Computed values

## V_O defect in the interface region of a-Al2O3 on a-SiO2, 0.5 Å into the amorphous SiO2 from interface 1, total charge +2, reaction: H in the O vacancy + H on a nearby anion → the vacancy + H2
r2SCAN + transition-state theory with a kT/h prefactor results
remark: one path at one site in one model; an end point may not be fully relaxed; not checked against measurements
log10 of the zero-point-energy-corrected forward reaction frequency in Hz (s⁻¹) at 125 °C: -3.8
log10 of the zero-point-energy-corrected forward reaction frequency in Hz (s⁻¹) at 400 °C: 3.3

## an O vacancy near the interface of SiO2 on Si(001) (model 3), 0.9 Å into the Si from interface 1, total charge 0, reaction: among the atoms of Si-Si + NH3, a step that breaks N-H and forms Si-H
r2SCAN + transition-state theory with a kT/h prefactor results
remark: one path at one site in one model; a more direct path may be much lower; not checked against measurements
log10 of the zero-point-energy-corrected forward reaction frequency in Hz (s⁻¹) at 125 °C: 9.7
log10 of the zero-point-energy-corrected forward reaction frequency in Hz (s⁻¹) at 400 °C: 11.2
log10 of the backward rate constant in s⁻¹, including ZPE correction, at 125 °C: 3.1
log10 of the backward rate constant in s⁻¹, including ZPE correction, at 400 °C: 7.4